1. Sc substituting for one Si atom at a depth of 0.3 Å in Ni/Si-terminated NiSi(111), b < a < c setting: rev-vdW-DF2 height of the scandium atom over the uppermost atoms of the pristine surface 0.07 Å, Δr(Sc) relative to the lattice site 0.76 Å, minimum Sc–Ni interatomic distance 2.51 Å, minimum Sc–Si interatomic distance 2.77 Å, QTAIM charge of Sc 1.43 e, maximal displacement magnitude among host atoms 0.20 Å
2. Sc in place of one Ru atom 4.3 Å below the Al-terminated RuAl(100) surface: rev-vdW-DF2 height of the scandium atom over the uppermost atoms of the pristine surface -4.24 Å, Δr(Sc) relative to the lattice site 0.06 Å, minimum Sc–Al interatomic distance 2.76 Å, minimum Sc–Ru interatomic distance 2.84 Å, QTAIM charge of Sc 1.23 e, maximal displacement magnitude among host atoms 0.21 Å